| Compound | Symmetry | Case | observed | Theory | Remark | Result |
|---|---|---|---|---|---|---|
| InGa2P3 | I-4m2 | +1.5% biaxial strain in the (001) plane | - | DFT (r2SCAN) | - | lattice constant a 4.010 Å; c-axis lattice parameter 16.65 Å; density 4.306 g cm⁻³; ⟨dNN⟩ 2.415 Å; smallest first-neighbour distance of gallium 2.391 Å; distance from Ga to its farthest first-shell neighbor 2.398 Å |
| Pt3Pd2Cu | P-3m1, trigonal | - | - | OFR2 | - | heat of formation -0.07 eV per atom |
| TaNbGe | I4mm, tetragonal | with the lattice vectors of TaNbSn | - | HSE12s | - | mean density of states in a window of roughly ±0.2 eV centred on EF 0.360 states/eV per atom; mean Fermi speed 5.875 10⁵ m/s |
| ordered GeSe0.5Te0.5 | R3m, rhombohedral | under biaxial strain of +3% in the (0001) plane, other dimensions fixed | - | DFT-LDA | - | strain-induced change in total energy 15.88 meV/atom; average in-plane stress (tensile positive) 3.163 GPa |
| AgPd | P4/mmm, tetragonal | superlattice period 3 + 3 | - | CHGNet 0.3.0 (machine-learned potential) | - | cell volume per atom 16.6 Å^3/atom |
| Sc3CoAu2 | P4/mmm | on the lattice of Sc3CoPd2 | - | DFT (PBEsol) | - | lowest zone-center optical phonon frequency (negative if imaginary) 59.43 cm-1 |
| SnPtS3Se | P3m1 | - | - | rVV10 | doubtful: it relaxed to a cell whose proportions differ from the given one's by over 8% | cell volume per atom 22.1 Å^3/atom |
| face-centered cubic ruthenium | - | - | Ru (P63/mmc): shear modulus 172 GPa; Ru (hcp, P63/mmc): Young's modulus 413.8 GPa, Poisson's ratio 0.251 | DFT (PBEsol) | - | mean density of states in a window of roughly ±0.2 eV centred on EF 1.034 states/eV per atom; mean Fermi speed 7.034 10⁵ m/s; shear modulus (VRH average) 199.7 GPa; modulus of elasticity (Hill average) 502.2 GPa; energy with respect to the hexagonal close-packed structure 116.7 meV/atom; Poisson's ratio νH in the Hill approximation 0.257 |